DFT results

ωB97M-V//ωB97X-D3(BJ) run on product complex of the gas-phase protolysis NbCp(CO)4 + CH3OH → Nb(CH3O)(CO)4 + CpH, S = 0 (remark: not checked against measurements) finished: relative enthalpy at 298 K (vs. separated reactants) = 92.3 kJ/mol
r2SCAN+rVV10 run on a-InGaZnO₄ (6.9 OH/nm²), band of the bend of OH bonded to Al and In (the lower in wavenumber of 2 such; one mode per cell) at the reacting site after the step O-H* + O-AlCl2* → (O)2AlCl* + HCl (earlier: AlCl3 monomer binds at O-H and loses Cl as HCl), supercell cross-section 1.2 nm² (remark: such values missed their lab check in r2SCAN+rVV10; one small patch, and a learned potential made the glass; other bonds also changed, which the equation doesn't show; the product may have lower forms; less sure, as it couples to atoms that were held) finished: harmonic vibrational frequency = 414 cm-1, harmonic frequency with H replaced by D = 347 cm-1
PBEsol on rescaled r2SCAN geometries run on Ru (space group P63/mmc), B-N pair (interstitial B and interstitial N), 96-site supercell (remark: not checked against measurements; may not be converged with the cell's size; may not be converged with the k-mesh; only an order of magnitude, with no vibrational entropy) finished: log₁₀ Keq for the pairing reaction X + Y ⇌ XY at 100 °C (dilute limit, concentrations normalized per host atom) = 0.6, log₁₀ Keq for the pairing reaction X + Y ⇌ XY at 400 °C (dilute limit, concentrations normalized per host atom) = 0.5
harmonic transition-state theory on RPBE//rev-vdW-DF2 run on reaction SiHCl3* → SiCl3* + H* on Si-terminated tetragonal MoSi2(112) precovered with 3.6 (Cp) per nm², cell cross-section 1.65 nm^2 (remark: the barrier may be too high, as the path starts above the reactants' lowest state; the layer rearranges into a higher form than its reference, and a lower one may exist; the search may have missed a lower arrangement of the layer; the barrier may be too low, as DFT didn't follow the whole path; may be too fast, as any rise to the separated fragments isn't counted) finished: common logarithm of the reaction probability per surface collision from the gas phase at 300 °C, layer blocking not included = -26.5
r2SCAN with HSE06 band edges run on zincblende boron nitride, interstitial Pt atom, under the most favourable growth conditions for the dopant, Δμ_Pt = 0 eV relative to the elemental phase (remark: a lower state may be missing; an unsure finite-size correction; not checked against measurements) finished: formation energy in the +2 charge state with the Fermi level at the valence band maximum = 14.77 eV
HSE06 hybrid DFT run on N vacancy near the SiO₂/polar-Al₀.₂₅Ga₀.₇₅N interfaces, Al₀.₂₅Ga₀.₇₅N side of interface 2, the N-face (0001̄) of Al₀.₂₅Ga₀.₇₅N facing SiO₂, 5.9 Å in, 2 Al and 2 Ga neighbours (remark: one site in one model; this method missed its lab check) finished: one third of the trace of the 69Ga hyperfine tensor A, atom with the most spin, charge state 0 = 1352.3 MHz
r2SCAN+rVV10 run on Al(111) with no preadsorbed species, gain peak (mostly the C-O stretch of CO bonded to Mo; the higher in wavenumber of 2 such) in the infrared difference spectrum (after less before, reacting groups only, field normal to the surface, 20 cm-1 line width) of the step Mo(CO)6 → Mo(CO)5* + CO*, supercell cross-section 1.1 nm² (remark: not checked against measurements; the product may have lower forms) finished: gain in integrated IR intensity per cell, taken as that of one line of matching height = 870 km/mol
DFT (PBEsol) run on OH-terminated α-cristobalite SiO₂(101) with 4.9 single Si-OH groups per nm², band of the O-H stretch of weakly hydrogen-bonded OH bonded to Si (the lower in wavenumber of 2 such; one mode per cell) at the reacting site before the step O-H* + Hf(MeCp)2Me(OMe) → O-Hf(MeCp)Me(OMe)* + MeCpH, supercell cross-section 1.6 nm² (remark: not checked against measurements) finished: out-of-plane IR intensity per cell = 15 km/mol
rev-vdW-DF2 run on reaction Rh(C2H4)2(acac)(g) + 16 H2O(g) → Rh(s) + 9 CO2(g) + 47/2 H2(g), acac: acetylacetonate (remark: this method missed its lab check, putting depositions too far uphill) finished: ΔE_rxn (electronic) = 7.76 eV, reaction free energy at 200 °C with each gas at 1 bar = -4.47 eV, reaction free energy at 300 °C with each gas at 1 bar = -6.15 eV, reaction free energy at 400 °C with each gas at 1 bar = -7.88 eV
RPBE run on Nb impurity diffusion in bulk bcc-Mo (remark: the same calculation in r2SCAN missed its lab check) finished: Q = E_f + Em (E_f = 0 if no defect must form) = 3.98 eV
rev-vdW-DF2 run on the reaction Ti(N(CH3)2)2(NH3)Cl2* → Ti(N(CH3)2)2(NH3)Cl* + Cl* on N/Ti-terminated TiN(100) finished: length of the breaking Ti-Cl bond in the transition state = 3.87 Å, magnitude of the TS imaginary frequency with the slab atoms held fixed = 68 cm-1, net Bader charge of the adsorbate at the transition state = -0.86 e, ZPE correction to the forward barrier = -0.01 eV
RPBE//rev-vdW-DF2 run on Ni(dmap)2 adsorbed on Ni/Si-terminated NiSi(111) precovered with 5.2 Cl per nm², 1.54 nm² cell, dmap: 1-dimethylamino-2-propoxide (remark: the same calculation in rev-vdW-DF2 missed its lab check on clean surfaces; the layer rearranges into a higher form than its reference, and a lower one may exist; the search may have missed a lower arrangement of the layer) finished: adsorption energy E_ads (negative = bound) = 0.37 eV
collision-limit rate theory on PBE0-D3(BJ)//ωB97X-D3(BJ) run on the gas-phase ligand exchange TiH2F2 + BH3 → TiH3F + BH2F (remark: not checked against measurements; no saddle was found, and the real rate may be far lower; the pair may be trapped as a complex) finished: upper-bound log₁₀[k∞(100 °C)/(cm³ molec⁻¹ s⁻¹)] = -20.6, upper-bound log₁₀[k∞(200 °C)/(cm³ molec⁻¹ s⁻¹)] = -18.1, upper-bound log₁₀[k∞(300 °C)/(cm³ molec⁻¹ s⁻¹)] = -16.4, upper-bound log₁₀[k∞(400 °C)/(cm³ molec⁻¹ s⁻¹)] = -15.3
RPBE//r2SCAN+rVV10 run on clean CoSi₂(111) (Si-Co-Si trilayer at the surface) after uptake of 8.2 O/nm², reaction 1/2 O2(g) → O(surface), 1.10 nm^2 surface supercell (remark: not checked against measurements; a rebuilt layer, which a real surface needn't reach) finished: cumulative average reaction energy up to this coverage, starting from zero = -3.22 eV, interval-averaged reaction energy (coverage from 3.6/nm² to the current coverage) = -3.31 eV
r2SCAN meta-GGA run on NiSi₂ (nickel disilicide) (space group Fm3̄m), bound N–vacancy pair, with the vacancy on the Si site,, N adjacent to 3 Si and 1 Ni finished: minimum N-Si distance = 1.74 Å, minimum N-Ni distance = 1.91 Å, distance from N to the nearest occupied ideal Ni lattice site = 1.45 Å, shortest N–V_Si distance = 2.3 Å
r2SCAN molecular dynamics run on (111)-oriented Si slab with one Si-H bond per top atom, to which 1.7 HCl per nm² is then added, recoil ejection of H from the surface, 4.131 eV H recoil perpendicular to and away from the surface, outermost site, 1 H–Si surface bond, cell area 1.15 nm², 0 K, one run finished: normal component of the H kinetic energy after 1.98 fs = 3.30 eV, normal component of the H kinetic energy after 4.34 fs = 1.89 eV, normal component of the H kinetic energy after 7.51 fs = 0.86 eV, normal component of the H kinetic energy after 11.71 fs = 0.44 eV, normal component of the H kinetic energy after 18.8 fs = 0.22 eV